{"formula": "LiIrNb", "sg": "#189", "xc": "PBEsol+DMFT", "largest long-lived d-shell local moment in the paramagnetic state [μ_B]": 0.140, "max. d-shell μ_inst [μ_B]": 1.757, "quasiparticle mass renormalisation": 1.094}
{"formula": "Ta2AlTiC4", "sg": "#10", "xc": "PBEsol+DMFT", "largest long-lived d-shell local moment in the paramagnetic state [μ_B]": 0.000, "max. d-shell μ_inst [μ_B]": 1.488, "quasiparticle mass renormalisation": 1.022}